First-principles data

decomposition CCHCHCHCHCC* → CHCHCHC* + CHCC* on θ-CuAl₂(101) with Al/Cu termination; RPBE//rev-vdW-DF2 (remark: the surface itself rearranges; the barrier may be far too high, as the path may not begin at the reactant's lowest pose); activation barrier from the adsorbed reactant 1.70 eV
SiH₃I* dissociation to SiH₂I* + H* on the CoSi₂(110) surface exposing both Co and Si; RPBE//rev-vdW-DF2 (remark: it probably has a faster way to split); activation barrier from the adsorbed reactant 0.11 eV; energy of the transition state relative to the gas-phase reactant -0.43 eV
formation of SiCl₂SiCl₃* and Cl* from Si₂Cl₆* on the Co/Si-terminated CoSi(100) slab with CO preadsorbed at a surface density of 3.4 nm⁻², surface cell area 1.17 nm²; rev-vdW-DF2 (remark: this method missed its lab check on clean surfaces' barriers); activation barrier from the adsorbed reactant 0.08 eV; energy of the transition state less that on the clean surface, both relative to the gas 0.55 eV
the reaction Mo(CH2CHCH2)4* → Mo(CH2CHCH2)3(CH2CHCH)* + H* on Mo(110) precovered with 11.4 O per nm², 1.75 nm² cell; optB88-vdW//rev-vdW-DF2 (remark: the same calculation in rev-vdW-DF2 missed its lab check on clean surfaces' barriers; the layer has a lower arrangement that the search missed; the layer rearranges into a higher form than its reference, and a lower one may exist; a lower path may have been missed); activation barrier from the adsorbed reactant 1.61 eV; energy of the transition state relative to the gas-phase reactant 0.39 eV
reaction Ru(Me-amd)2(CO)2* → Ru(Me-amd)2(CO)* + CO* on Ru(10-15) precovered with 5.9 O per nm², 1.69 nm² cell, Me-amd: N,N'-dimethylacetamidinate; rev-vdW-DF2 (remark: this method missed its lab check on clean surfaces' barriers; the layer rearranges into a higher form than its reference, and a lower one may exist; the search may have missed a lower arrangement of the layer; only an estimate, as no saddle converged); activation barrier from the adsorbed reactant 0.63 eV; energy of the transition state relative to the gas-phase reactant -3.25 eV
the reaction Ir(PF3)* → Ir* + PF3* on Si-terminated IrSi(011) (axes b < a < c) precovered with 10.2 P per nm², 1.57 nm² cell; RPBE//rev-vdW-DF2 (remark: the top lies below the separated reactants or products); activation barrier from the adsorbed reactant 1.41 eV; energy of the transition state less that on the clean surface, both relative to the gas -0.84 eV
scission of a ring bond in cyclo[CCCHCHCH]*, yielding CCHCHCHC*, on Ir(100); optB88-vdW//rev-vdW-DF2 (remark: the same calculation in rev-vdW-DF2 missed its lab check); activation barrier from the adsorbed reactant 0.83 eV
reaction AlH(Me-amd)* → Al(Me-amd)* + H* on Al/Ru-terminated RuAl(110), Me-amd: N,N'-dimethylacetamidinate; RPBE//rev-vdW-DF2 (remark: the top lies below the separated reactants or products); activation barrier from the adsorbed reactant 0.07 eV
the reaction MoF5* → MoF4* + F* on Si-terminated tetragonal MoSi2(112) precovered with 14.5 F per nm², 1.24 nm² cell; r²SCAN+rVV10//rev-vdW-DF2 (remark: the same calculation in rev-vdW-DF2 missed its lab check on clean surfaces' barriers; the surface itself rearranges; the layer rearranges into a lower form than its reference; an adsorbed state may be short-lived; it may split as it lands; the layer has a lower arrangement that the search missed; counts from the reactant's rearranged layer; the top may be too high, as its layer is in a higher form than the reactant's; may include a further rebuilding of the surface); activation barrier from the adsorbed reactant 0.94 eV
dissociation of SiH₄* into SiH₃* and H* on the Si-terminated (112) surface of tetragonal WSi₂ precovered with 7.2 Si/nm², surface cell area 1.24 nm²; r²SCAN+rVV10//rev-vdW-DF2 (remark: the same calculation in rev-vdW-DF2 missed its lab check on clean surfaces' barriers); activation barrier from the adsorbed reactant 0.67 eV; energy of the transition state relative to the gas-phase reactant 0.39 eV; energy of the transition state less that on the clean surface, both relative to the gas 0.25 eV
the reaction Rh(acac)(cod)* → Rh(CH3C(O)CHC(CH2)O)(cod)* + H* on Rh(111) precovered with 10.2 Si per nm², 1.57 nm² cell, acac: acetylacetonate, cod: 1,5-cyclooctadiene; optB88-vdW//rev-vdW-DF2 (remark: the same calculation in rev-vdW-DF2 missed its lab check on clean surfaces' barriers; a bond is so stretched that an adsorbate may be little more than its pieces; an adsorbed state may be short-lived); activation barrier from the adsorbed reactant 1.28 eV
reaction NiCp(NO)* → Ni(cyclo[CCHCHCHCH])(NO)* + H* on Al/Ni-terminated NiAl(110) precovered with 2.1 CH3CH(CH2)CH3 per nm², surface cell area 0.94 nm²; RPBE//rev-vdW-DF2; activation barrier from the adsorbed reactant 1.84 eV; energy of the transition state relative to the gas-phase reactant 1.59 eV; energy of the transition state less that on the clean surface, both relative to the gas 0.28 eV
the reaction AlH2I* → AlH2* + I* on Al-terminated Ni2Al3(10-11); r²SCAN+rVV10//rev-vdW-DF2 (remark: the same calculation in rev-vdW-DF2 missed its lab check); activation barrier from the adsorbed reactant 0.16 eV; energy of the transition state relative to the gas-phase reactant -2.51 eV
reaction TiCpCl3* → TiCl3* + (Cp)* on Si-terminated C54-TiSi2(111) precovered with 3.7 N(CH3)2 per nm², surface cell area 1.36 nm²; RPBE//rev-vdW-DF2 (remark: the surface itself rearranges; the layer rearranges into a higher form than its reference, and a lower one may exist; a lower path may have been missed; only an estimate, as no saddle converged; the reactant is unbound in this method, so this means little); activation barrier from the adsorbed reactant 4.14 eV
surface reaction AlHBr₂* → AlBr₂* + H* on aluminum-terminated D023-ZrAl₃(110); rev-vdW-DF2 (remark: this method missed its lab check); activation barrier from the adsorbed reactant 0.31 eV; energy of the transition state relative to the gas-phase reactant -2.03 eV
reaction H₂* → 2 H* on Al-terminated Al₃Ta(110) precovered with 8.6 Cl per nm², surface cell area 1.4 nm²; RPBE//rev-vdW-DF2 (remark: the surface itself rearranges; the layer has a lower arrangement that the search missed; may include a further rebuilding of the surface; the saddle is mainly another motion than the bond's breaking); activation barrier from the adsorbed reactant 0.97 eV
reaction Sc(Me-amd)Cp2* → Sc(cyclo[CCHCHCHCH])(Me-amd)(Cp)* + H* on Al/Sc-terminated Al3Sc(111) precovered with 6.9 H per nm², 2.03 nm² cell, Me-amd: N,N'-dimethylacetamidinate; RPBE//rev-vdW-DF2 (remark: the surface itself rearranges; the search may have missed a lower arrangement of the layer; the reactant is unbound in this method, so this means little); activation barrier from the adsorbed reactant 1.52 eV
surface reaction SiClCH₂CHCH₂(a) → CH₂CHCH₂(a) + SiCl(a) on NiSi(010) terminated by both Ni and Si atoms (cell with b < a < c); optB88-vdW//rev-vdW-DF2 (remark: the same calculation in rev-vdW-DF2 missed its lab check); activation barrier from the adsorbed reactant 1.06 eV
the reaction TiI4* → TiI3* + I* on Al-terminated Al3Ti(110) precovered with 17.1 H per nm², 1.4 nm² cell; r²SCAN+rVV10//rev-vdW-DF2 (remark: the same calculation in rev-vdW-DF2 missed its lab check on clean surfaces' barriers; the surface itself rearranges; the layer rearranges into a higher form than its reference, and a lower one may exist; an adsorbed state may be short-lived; it may split as it lands; the search may have missed a lower arrangement of the layer); activation barrier from the adsorbed reactant 0.00 eV
Si₃H₈* → SiH₃SiH₂SiH₂* + H* on NiSi₂(111), Si-terminated, 5.2 CH₂CHCH₂ nm⁻² precoverage, surface cell area 1.15 nm²; rev-vdW-DF2 (remark: this method missed its lab check on clean surfaces' barriers; the surface itself rearranges; the layer has a lower arrangement that the search missed; the search may have missed a lower arrangement of the layer; the barrier may be too low, as DFT didn't follow the whole path); activation barrier from the adsorbed reactant 1.95 eV; reverse activation barrier from the separately adsorbed products 2.10 eV
reaction SiH3N(CH3)2* → N(CH3)2* + SiH3* on Ru/Si-terminated CsCl-type RuSi(110) precovered with 12.3 F per nm², surface cell area 0.97 nm²; RPBE//rev-vdW-DF2 (remark: the surface itself rearranges; the layer rearranges into a lower form than its reference; an adsorbed state may be short-lived; it may split as it lands; the layer has a lower arrangement that the search missed; counts from the reactant's rearranged layer; the top may be too high, as its layer is in a higher form than the reactant's; may include a further rebuilding of the surface; only an estimate, as no saddle converged); activation barrier from the adsorbed reactant 6.76 eV
the reaction cyclo[CCHCHCHCH]* → CHCHCHCHC* on Al/Cu-terminated η2-CuAl(001) (axes b < c < a); r²SCAN+rVV10//rev-vdW-DF2 (remark: the same calculation in rev-vdW-DF2 missed its lab check); activation barrier from the adsorbed reactant 2.50 eV
the reaction CH3C(C)NCCHN* → CH3C(C)NC* + HCN* on Al/Co-terminated CoAl(110) precovered with 2.2 I per nm², 0.91 nm² cell; r²SCAN+rVV10//rev-vdW-DF2 (remark: the same calculation in rev-vdW-DF2 missed its lab check on clean surfaces' barriers; the barrier may be too high, as the path starts above the reactants' lowest state; the energy of spin polarization is rev-vdW-DF2's; the program warned about an electronic state; the slab's lower magnetic state isn't used); activation barrier from the adsorbed reactant 1.52 eV; energy of the transition state less that on the clean surface, both relative to the gas 0.15 eV
surface decomposition of SiH₂I* to SiH₂* + I* on the Si termination of Mo₅Si₃(110); RPBE//rev-vdW-DF2; activation barrier from the adsorbed reactant 0.54 eV